DFT results

| Compound | Space group | System | Method | Remark | Result |
|---|---|---|---|---|---|
| Zn2HgSSe2(010) surface | Imm2 | 8.1-Å-thick slab | r2SCAN+D3(BJ)-ATM+SOC | doubtful: it includes the strain energy of another functional's geometry | surface energy 0.45 J/m² |
| lutetium oxide | R-3c | point defect S_O, on 1 of 18 sublattice sites | DFT-HSE06 | - | substitution energy 3.29 eV |
| Zn2GeSiN4 | I-4 | point defect In_Ge, on 1 of 4 sublattice sites | DD-RSH-CAM | - | calculated widest gap near the Fermi level 2.559 eV; calculated gap between filled and empty levels 0.000 eV; net spin moment of the cell 1 μB; largest spin moment on one atom 0.197 μB |
| Ga2InB2Sb5(11-20) surface | R3m | 8.2-Å-thick slab | DFT (LDA) | - | ionization energy 4.72 eV |
| β1-AlCu3 | - | point defect Zr_Al, on 1 of 8 sublattice sites | DFT-r2SCAN | - | lattice constant a 5.830 Å; mean distance from the doped site to its 8 nearest neighbours 2.644 Å; change in volume per atom 2.443 % |
| FePtPdNi intermetallic | I-4m2 | - | EAM (force field) | - | bulk modulus 196 GPa |
| Ru3CoNiAl5 intermetallic | P4mm | (110) surface, 6.3-Å-thick slab | DFT-r2SCAN | - | density of states within about 0.2 eV of the Fermi level 0.708 states/eV per atom |
| InMnF3 | C2/m | - | LDA+U | not the ground state | magnetic moment 1.00 μB per atom |